PBEsol predicts that perovskite-type LaRh3B (under uniaxial strain of +1.5% in the [001] direction) has a frequency of the lowest Γ-point optical mode (negative values denote imaginary frequencies) of 81.48 cm^-1.
SevenNet-0 (machine-learned potential) predicts that Ag3Zn3InSn (space group Pm) has a frequency of the lowest Γ-point optical mode (negative values denote imaginary frequencies) of 21.15 cm^-1.